DFT results

| crystal | system | functional | remark | stable charge state at the VBM of amorphous La<sub>2</sub>O<sub>3</sub> [e] | equilibrium charge state at E<sub>F</sub> = E<sub>C</sub> in a-La<sub>2</sub>O<sub>3</sub> [e] |
|---|---|---|---|---|---|
| a-La<sub>2</sub>O<sub>3</sub>/a-SiO<sub>2</sub> interface with a nearby oxygen vacancy | layer: amorphous SiO<sub>2</sub>, distance from interface 2: 5.8 Å, bonded atoms: 2 Si | HISS | one site in one model; shallow levels aren't counted; includes a wider rearrangement of the stack | 2 | 0.00 |